Simulation summary

According to LDA+SOC, Hf3Zr3PdSb2 (P-62m) has a computed band gap of 0.00 eV.